First-principles data

| Formula | Space group | Functional | Total magnetic moment per atom [μ_B/atom] |
|---|---|---|---|
| covellite CuS | P6₃/mmc | HSEsol | 0.0 |
| Mg₃Sr₂Ba₂ | R3̄m | DFT (r2SCAN) | 0.0 |